DFT results

ruthenium (P63/mmc), Ni_Ru at the (0001) I2 stacking fault by PBEsol on r²SCAN geometries (remark: not checked against measurements) -> E_seg at the site nearest the fault plane, negative for binding -0.207 eV
bare Ir(111), surface Ir atom (bonded to 9 Ir, and to C and Mo of the adsorbate; 0.2 Å above the adsorbate-free surface's top heavy atom; one of 2 alike) beside intact adsorbed Mo(CO)6, coverage 0.98 per nm² by r²SCAN ΔSCF on r²SCAN+rVV10 geometries (remark: its lab check passed, but had no case like this; at best metastable, as a reacted form is lower) -> binding energy Eb of the iridium 4f7/2 level with respect to the Fermi energy after calibration to one experimental line 60.81 eV, Ir 4f7/2 binding energy shift relative to the substrate peak 0.00 eV, initial-state contribution to the substrate-referenced iridium 4f7/2 binding-energy shift -0.21 eV, core-hole screening contribution to the Ir 4f7/2 BE shift relative to the substrate signal 0.21 eV
adsorbed CF2C(O)O on Cu(111) by optB88-vdW//rev-vdW-DF2 (remark: the same calculation in rev-vdW-DF2 missed its lab check) -> formation energy ΔEf with respect to gaseous H2O, CH4, HF and H2 4.70 eV
an isolated pair of neutral Zr and I atoms, lowest electronic state found, classical scattering by the repulsive part of the potential, by centre-of-mass energy by scalar-relativistic Hartree-Fock (remark: not checked against measurements) -> MTCS at 100 eV 5.94 Å², MTCS at 300 eV 3.61 Å², MTCS at 1000 eV 1.92 Å², MTCS at 3000 eV 1.03 Å²
bare α-Al2O3(0001), Cl atom (bonded to Hf, and to Al of the surface; Cl-Hf 2.59 Å, Cl-surface Al 2.27 Å; one of 2 alike) of intact adsorbed HfCl4, coverage 0.73 per nm² by HSE06 ΔSCF on r²SCAN+rVV10 geometries (remark: its lab check passed, but had no case like this; at best metastable, as a reacted form is lower) -> Cl 2p3/2 core-level binding energy (CLBE, from the surface's pre-adsorption vacuum level, aligned to one measured peak) 204.63 eV
H_i in amorphous InGaZnO4 with a low mass density of 4.75 g/cm³, structure 8, 168 atoms per cell by DD-PBE0 (remark: a learned potential made the glass; not checked against measurements) -> (+1/-1) transition level below the conduction band minimum (most stable site for each charge state, hydride only for charge -1) -0.18 eV, energy of the conduction band minimum relative to the (+1/-1) transition level, between each charge state's most favourable site 0.20 eV
dissociation of adsorbed CH3C(CH2)NCH into CH2C(CH2)NCH* and H* on Si-terminated CoSi2(111) by rev-vdW-DF2 (remark: this method missed its lab check) -> ETS − EIS, with the adsorbed reactant as initial state 1.01 eV
Cl-covered Si0.5Ge0.5(001)-2×1, strained to the lattice of Si (−2.0%), reaction H2(g) + Cl* → H* + HCl(g) (exchange with a surface group; the two bonds swap partners) at a surface Si atom, 2.36 nm² cell by ωB97M-V//r²SCAN+rVV10 with a CCSD(T) cluster correction (remark: not checked against measurements; one random arrangement of the alloy) -> Ea from the adsorbed state 2.15 eV, ΔE‡ measured from the infinitely separated reactants 2.11 eV, Ea,rev (from adsorbed products) 1.59 eV
dissociative electron ionisation of an isolated SnF3I molecule giving neutral SnF2I, F⁺ and 2 outgoing electrons by B2GP-PLYP-D3(BJ)//ωB97X-D3(BJ) (remark: not checked against measurements) -> 0 K thermochemical limit for the reaction 21.84 eV
polar o-HfO2 with 3.12% of the cations replaced by Cd and 1.56% of the O sites left vacant as compensation, stress-free, one SQS (Hf31CdO63), homogeneous switching, polar layers become spacers and spacers become polar by DFT (LDA) (remark: not checked against measurements) -> E_reversed − E_initial (dopants fixed in place) 17.5 meV per formula unit, Ps along c (ΔP/2) 54.0 μC/cm2
3C-silicon carbide, interstitial N (N_i), 3C polytype, charge +2, spin 1/2, about C2v symmetry, nucleus: C with 4 Si at 1.84 to 1.90 Å, 3.66 Å from the atom with the most spin, mean of 4 alike by hybrid DFT (HSE06) -> smallest-magnitude principal value of the ¹³C hyperfine tensor 4.25 MHz, principal ¹³C hyperfine coupling constant of intermediate magnitude 4.27 MHz, largest-magnitude principal value of the ¹³C hyperfine tensor 12.2 MHz, core polarisation term of the ¹³C isotropic HFCC -2.47 MHz
the aqueous cleavage of the Si-N bond of Si(NHSiH3)2(OH)-NHSiH3 (a cluster model of silicon nitride) by water (helped by NH3), 3 further explicit waters, etchant at 1 mol/L, associative path by PBE0-D3(BJ)/SMD//B3LYP-D4 (remark: this method missed its lab check; ωB97M-V's Si-N barriers are far below those from measured etch rates) -> maximum Gibbs energy rise from the reactants or any minimum to a later transition state at 25 °C 66.2 kJ mol⁻¹, log₁₀(k_TST/s⁻¹) per bond (25 °C, [etchant] = 1 M) 1.2
Al3Hf (I4/mmm), Hf vacancy, D022 structure by DFT (r2SCAN) (remark: not checked against measurements) -> ΔVm for basal-plane hops 0.3 Å3, in-plane attempt frequency ν* (Vineyard), basal plane 68 THz, modulus of the saddle-point imaginary phonon frequency for migration perpendicular to the c axis 2.1 THz
p(2×1)-O/Mo(110) (0.5 ML, threefold hollow), Cl atom (bonded to Mo; Cl-Mo 2.26 Å) of intact adsorbed MoCl5, surface coverage 0.89 nm⁻² by r²SCAN+rVV10 (remark: partly dissociated, with a bond stretched by over 18%; at best metastable, as a reacted form is lower) -> height h above the top non-H atom of the adsorbate-free slab 4.6 angstrom
extra hydrogen atom in an interstitial position near the SiO2/SiC(1-100) boundary (4H polytype), 2.0 Å into the 4H-SiC from interface 1, bonded to 1 C + 1 Si at charge +1, bonded to 1 C at charge -1 by hybrid DFT (HSE06) (remark: one site in one model; this method missed its lab check) -> thermodynamic transition level ε(+1/-1) relative to the 4H-SiC valence band maximum 1.73 eV, (+1/-1) level below EC of 4H-SiC 1.41 eV, (+1/-1) charge transition level above the a-SiO2 VBM 3.88 eV, thermodynamic transition level (+1/-1), energy below the conduction band minimum of amorphous SiO2 3.59 eV
free pair of neutral copper and lanthanum atoms, head-on approach along the lowest potential curve found, at the stated c.m. energy by scalar-relativistic CCSD(T) (remark: not checked against measurements; less sure, as one determinant describes the pair poorly) -> internuclear separation at closest approach for E = 1 eV 1.946 angstrom, internuclear separation at closest approach for E = 3 eV 1.804 angstrom, internuclear separation at closest approach for E = 10 eV 1.586 angstrom, internuclear separation at closest approach for E = 30 eV 1.355 angstrom
the reaction Ti(N(CH3)2)3(Cp)* → Ti(N(CH3)2)2(Cp)* + N(CH3)2* on Al-terminated γ-TiAl(110) by rev-vdW-DF2 (remark: this method missed its lab check) -> ETS − EIS, with the adsorbed reactant as initial state 0.69 eV, transition-state energy relative to the gas-phase reactant -0.36 eV
bare Si(100) with asymmetric dimers in a p(2×2) arrangement, reaction HfCp(NMe2)3 → Hf(C5H5)(NMe2)2* + NMe2* (dissociative adsorption), cell cross-section 1.18 nm² parallel to the surface by r²SCAN+rVV10 (remark: not checked against measurements) -> E_rxn (product vs. separated reactants) -2.82 eV, reaction energy relative to the separated reactants, product at the best site found -3.84 eV
free pair of neutral sulfur and gold atoms, lowest electronic state found, relative to the separated-atom limit by scalar-relativistic ωB97M-V (remark: not checked against measurements) -> V(r = 0.7 Å) 590.6 eV, V(r = 0.8 Å) 357.6 eV, V(r = 0.9 Å) 217.5 eV, V(r = 1 Å) 133.6 eV, V(r = 1.1 Å) 82.79 eV, V(r = 1.2 Å) 51.51 eV
α-cristobalite SiO2(101) with a single-silanol density of 4.9 × 10^14 cm⁻², etch step (*CH2)2(*O)SiF + H(g) → (*CH2)(*O)SiF• + *CH3 (H• breaking the Si-C back bond, from the C side; CH2 in place of two of the site's O neighbours), simulation cell with a 1.63 nm² cross-section parallel to the surface by r²SCAN+rVV10 -> C-H separation at the saddle point (bond formed in the reaction) 1.43 angstrom, Si-C separation at the saddle point (bond broken in the reaction) 2.16 angstrom, lower bound for the TS imaginary mode (magnitude) 1040 cm⁻¹
clean NiAl(110), Zn atom (in CH3Zn; bonded to C, and to 2 Ni and Al of the surface) of reacted ZnMe2 (split into CH3Zn (on Al and Ni) and CH3 (on Al and Ni)), surface coverage 1.08 nm⁻² by PBEsol ΔSCF on r²SCAN+rVV10 geometries (remark: its lab check passed, but had no case like this; its calibration, in a metal, may not carry over; other products may be lower) -> binding energy Eb of the zinc 2p3/2 level with respect to the Fermi energy after calibration to one experimental line 1021.32 eV
divanadium nitride (P-31m), H interstitial migration by DFT (r2SCAN) (remark: not checked against measurements; reaching this path from the most stable site may cost more) -> activation barrier for 3D migration neglecting zero-point vibrational energy 1.28 eV, ZPE-corrected migration barrier for 3D diffusion 1.34 eV
dissociative electron ionisation of an isolated CH2FCHF2 molecule giving neutral CHF2CHF, H⁺ and 2 outgoing electrons, parent molecule: 1,1,2-trifluoroethane by B2GP-PLYP-D3(BJ)//ωB97X-D3(BJ) (remark: this method's mean absolute error is over its lab check's limit) -> 0 K thermochemical limit for the reaction 17.78 eV
the aqueous cleavage of the Y-O bond of YCl2(H2O)-OY(OH)2(H2O) (a cluster model of Y2O3) by H2O2 (keeping its O-O bond), 3 further explicit waters, etchant at 1 mol/L, a path on which the metal first binds the new group by PBE0-D3(BJ)/SMD//B3LYP-D4 (remark: this method missed its lab check; in ωB97M-V/SMD it lies below a neighboring minimum, so is no barrier from that side; includes the metal's uptake of water; the metal may hold too few waters; forms with a further bridge, which can be much lower, were left out) -> G_rel of the 2nd TS (H transfer, 25 °C, reference: reactants at infinite separation) -73.5 kJ mol⁻¹